First-principles data

* Ga dangling bond back-bonded to three As atoms near the HfO2/GaAs(110) interface, 1.0 Å into the GaAs from interface 2, the lower (110) face of GaAs against HfO2, total charge 0, reaction: Ga• + H2 → Ga-H + H: HISS (remark: one path at one site in one model; not checked against measurements) reaction energy at infinite separation of reactants and products 1.37 eV
* SiO2 on strained Si0.5Ge0.5(001), lattice-matched in-plane to Si, Si dangling bond (backed by two Si and one Ge, a centre of the Pb family) near the interface, 0.9 Å into the Si0.5Ge0.5 from interface 1, total charge 0, reaction: Si• + HF → Si-F + H: hybrid DFT (HSE06) (remark: one path at one site in one model; an end point may not be fully relaxed; not checked against measurements) reaction energy at infinite separation of reactants and products 0.33 eV
* a Ge dangling bond (backed by two Ge and one O) near the interface of Al2O3 on Ge(001), 0.9 Å into the Ge from interface 1, the upper (001) face of Ge against Al2O3, total charge 0, reaction: Ge• + HCl → Ge-Cl + H: LC-ωPBE (remark: one path at one site in one model; not checked against measurements) reaction energy at infinite separation of reactants and products 1.16 eV
* As dangling bond, one As, one Ga and one In backbond, near the Al2O3/In0.5Ga0.5As(001) interface with As-terminated In0.5Ga0.5As, 1.4 Å into the In0.5Ga0.5As from interface 2, the lower As-terminated (001) face of In0.5Ga0.5As against Al2O3, total charge 0, reaction: As• + HF → As-F + H: DFT (r2SCAN) (remark: one path at one site in one model; not checked against measurements) reaction energy at infinite separation of reactants and products 1.91 eV
* an Al dangling bond (backed by three N) near the interface of Si3N4 on the polar faces of Al0.25Ga0.75N, 0.7 Å into the Al0.25Ga0.75N from interface 1, the metal face, (0001), of Al0.25Ga0.75N against Si3N4, total charge 0, reaction: Al• + H2 → Al-H + H: r2SCAN+rVV10 (remark: one path at one site in one model; not checked against measurements) reaction energy at infinite separation of reactants and products 1.00 eV
* Si DB with Si_2O backbonding near the interface of HfO2/SiO2/Si(001), 0.5 Å into the Si from interface 4, the lower (001) face of Si against SiO2, total charge 0, reaction: Si• + H2 → Si-H + H: hybrid DFT (HSE06) (remark: one path at one site in one model; this method missed its lab check) reaction energy at infinite separation of reactants and products 0.89 eV
* a Ge dangling bond (backed by two Ge and one Si) near the interface of SiO2 on relaxed Si0.25Ge0.75(001), 0.5 Å into the Si0.25Ge0.75 from interface 2, total charge 0, reaction: Ge• + H2 → Ge-H + H: HISS (remark: one path at one site in one model; the same calculation in HSE06 missed its lab check) reaction energy at infinite separation of reactants and products 1.17 eV
* Ga DB backed by three N atoms near the interface of Si3N4 with the polar faces of GaN, 0.6 Å into the GaN from interface 1, the Ga face, (0001), of GaN against Si3N4, total charge 0, reaction: Ga-H + HF → Ga-F + H2: HISS (remark: one path at one site in one model; not checked against measurements) reaction energy at infinite separation of reactants and products -0.93 eV
* Si dangling bond (back-bonded to two Ge and one Si) near the HfO2/SiO2/Si0.75Ge0.25(001) interface with Si0.75Ge0.25 strained to Si, 0.6 Å into the Si0.75Ge0.25 from interface 4, the lower (001) face of Si0.75Ge0.25 against SiO2, total charge 0, reaction: Si• + H2 → Si-H + H: r2SCAN+rVV10 (remark: one path at one site in one model; an end point may not be fully relaxed; the same calculation in HSE06 missed its lab check) reaction energy at infinite separation of reactants and products 1.29 eV
* near-interface Ge dangling bond with three Ge back-bonds at SiO2/Ge(001), 0.7 Å into the Ge from interface 1, total charge 0, reaction: Ge• + HF → Ge-F + H: HISS (remark: one path at one site in one model; an end point may not be fully relaxed; not checked against measurements) reaction energy at infinite separation of reactants and products 1.31 eV
* near-interface Ge dangling bond with three Ge back-bonds at GeO2/Ge(001), 1.5 Å into the Ge from interface 2, total charge 0, reaction: Ge• + HF → Ge-F + H: HISS (remark: one path at one site in one model; not checked against measurements) reaction energy at infinite separation of reactants and products 1.69 eV
* Ga dangling bond (two As and one O neighbours) near the interface of Al2O3 on Ga-terminated GaAs(001), 0.8 Å into the GaAs from interface 1, the upper cation-terminated (001) face of GaAs against Al2O3, total charge 0, reaction: Ga• + H2 → Ga-H + H: DFT (r2SCAN) (remark: one path at one site in one model; not checked against measurements) reaction energy at infinite separation of reactants and products 1.49 eV
* a Si dangling bond (backed by three O) near the interface of SiO2 on the polar faces of 4H-SiC, 4.6 Å into the amorphous SiO2 from interface 1, the Si face, (0001), of 4H-SiC against SiO2, total charge 0, reaction: Si• + HF → Si-F + H: r2SCAN+rVV10 (remark: one path at one site in one model; an end point may not be fully relaxed; not checked against measurements) reaction energy at infinite separation of reactants and products -1.11 eV
* near-interface Ge dangling bond with three Ge–Si back bonds in the SiO2/unstrained Si0.75Ge0.25(001) system, 0.5 Å into the Si0.75Ge0.25 from interface 2, total charge 0, reaction: Ge• + H2 → Ge-H + H: RPBE (remark: one path at one site in one model; the same calculation in HSE06 missed its lab check) reaction energy at infinite separation of reactants and products 1.50 eV
* a Si dangling bond (backed by three Si) near the interface of HfO2 on Si(001), 0.6 Å into the Si from interface 1, the upper (001) face of Si against HfO2, total charge 0, reaction: Si• + HCl → Si-Cl + H: RPBE (remark: one path at one site in one model; the bonds that change differ from those named; not checked against measurements) reaction energy at infinite separation of reactants and products 2.08 eV